According to HSE06, Mg on Ti's site next to interstitial H in anatase TiO2 [I41/amd] (charge 0, spin 1/2, about Cs symmetry, nucleus: O with 3 Ti at 1.91 to 2.00 Å, 2.7 Å from the atom with the most spin, mean of 2 alike) (remark: this charge is never the stable one) has a ¹⁷O A-tensor eigenvalue of smallest magnitude of -2.91 MHz, an oxygen-17 hyperfine interaction tensor eigenvalue with the middle absolute value of -3.07 MHz, a ¹⁷O principal hyperfine coupling constant (largest in magnitude) of -22.0 MHz and an A<sub>iso</sub>^core(¹⁷O) of 5.23 MHz.
At the rev-vdW-DF2 level, Cl* + SiH<sub>4</sub>* → HCl* + SiH<sub>3</sub>* on Si-terminated Mo<sub>5</sub>Si<sub>3</sub>(110) (remark: this method missed its lab check; only an estimate, as no saddle converged) shows a barrier height from the separately adsorbed reactants of 2.00 eV.
According to r2SCAN+rVV10 on rev-vdW-DF2 geometries, an ordered monolayer of the alcohol C4H10O (R-OH → RO* + H*, R = butyl, H* on a surface anion) on bare monoclinic ZrO<sub>2</sub>(-111) substrate (molecular coverage 2.25 nm⁻², 1 per periodic cell) (remark: not checked against measurements) has a reaction energy per molecule relative to the uncoated surface and gas-phase molecules (negative = favorable) of -1.91 eV.
At the PBE0-D3(BJ)//ωB97X-D3(BJ) level, the product complex of the gas-phase protolysis MoHCp(CO)3 + CH3OH → MoH(CH3O)(CO)3 + CpH (singlet) (remark: not checked against measurements) shows a H − H(separated reactants) at 298 K of 160.9 kJ mol⁻¹.
According to RPBE//rev-vdW-DF2, Pt(CH<sub>2</sub>CHCH<sub>2</sub>)<sub>2</sub>/PtSi(011) (b < a < c setting, Si-terminated) with 15.8 Si/nm² preadsorbed (periodic surface cell of 1.58 square nanometres) (remark: the same calculation in rev-vdW-DF2 missed its lab check on clean surfaces; the surface itself rearranges; the search may have missed a lower arrangement of the layer) has an E<sub>ads</sub> (negative if bound) of -1.56 eV.
At the r2SCAN on HSE06 geometries level, the (Hf<sub>Al</sub> + H<sub>i</sub>) complex in wurtzite aluminum nitride (charge +1, spin 1/2, about Cs symmetry, nucleus: N with 4 Al at 1.90 to 1.92 Å and 1 H at 2.05 Å, 2.05 Å from the atom with the most spin, mean of 2 alike) (remark: this charge is never the stable one; in a test radical the isotropic part was over 25% off the all-electron value) shows an isotropic ¹⁴N hfcc of 15.3 MHz and a ¹⁴N dipolar HFCC A<sub>dip</sub> (A∥ = A<sub>iso</sub> + 2A_dip) of 4.77 MHz.
According to PBE0-D3(BJ)/SMD//B3LYP-D4, the aqueous oxidation of the Si-Si bond of SiF3-SiF3 (a cluster model of silicon) by peracetic acid (with 3 extra water molecules treated explicitly, 1 mol L⁻¹ etchant, oxidation via a multistep mechanism) (remark: this method missed its lab check; the change with temperature is unreliable) has a log10 of the per-bond transition state theory rate in s⁻¹ at 80 °C in 1 M etchant of 9.2.
According to RPBE//rev-vdW-DF2, the net deposition reaction MoI<sub>4</sub> (g) + 4 SiH<sub>4</sub> (g) -> MoSi<sub>2</sub> (s) + 2 SiI<sub>2</sub> (g) + 8 H<sub>2</sub> (g) (remark: this method missed its lab check, putting depositions too far uphill) has a reaction energy from total electronic energies of -0.33 eV, a Gibbs free energy of reaction at 200 °C and 1 bar partial pressure of each gas of -3.29 eV, a Gibbs free energy of reaction at 300 °C and 1 bar partial pressure of each gas of -3.84 eV and a Gibbs free energy of reaction at 400 °C and 1 bar partial pressure of each gas of -4.41 eV.